| compound | system | functional | mean B–Ge distance over 4 neighbors of the defect B atom in a 64-site cell with one k-point [Å] |
|---|---|---|---|
| alpha-germanium | substitutional boron impurity, experimental lattice constant, charge state -1, Td symmetry | GGA-PBEsol | 2.142 |